With one-shot HSE06 on r2SCAN+rVV10 orbitals and geometries, we obtain for a free-standing (111) slab of monoclinic (P21/c) ZrO2 with 10 cation layers (unpassivated) (remark: not checked against measurements) a surface energy (mean of both faces) of 1.24 J/m2 and an energy relative to the bulk monoclinic (P21/c) phase of 191.5 meV per cation.

Calculations on a free-standing (010) film of 6 cation layers cut from monoclinic (P21/c) HfO2 (with 1 × (3 O replaced by 2 N) on each face per 26 Å² cell) with HSE06 on r2SCAN+rVV10 geometries (remark: not checked against measurements) yield a surface energy (mean of both faces, relative to the crystal and free NH3 and H2O at 0 K) of 4.83 J/m2, an energy relative to the bulk monoclinic (P21/c) phase and free NH3 and H2O at 0 K of 1325.1 meV per cation, an energy change from the bare film (per 3 O replaced by 2 N, taking up NH3 and giving off H2O, negative if favorable) of 5.597 eV, a magnitude of the difference between its faces' vacuum levels of 0.00 eV and a change in ionisation energy from the bare film (from the bulk band edge, mean of both faces) of 0.00 eV.

Calculations on a free-standing (-111) film of 5 cation layers cut from monoclinic (P21/c) Hf0.5Zr0.5O2 (Hf and Zr in alternate planes, at -1.5% biaxial strain, bare) with r2SCAN+rVV10 (remark: not checked against measurements) yield a surface energy (mean of both faces, relative to the equally strained crystal) of 1.38 J/m2, an energy relative to the bulk monoclinic (P21/c) phase without strain of 389.7 meV per cation, an energy of the equally strained crystal that it was cut from relative to the bulk monoclinic (P21/c) phase without strain of 21.9 meV per cation and a magnitude of the difference between its faces' vacuum levels of 0.03 eV.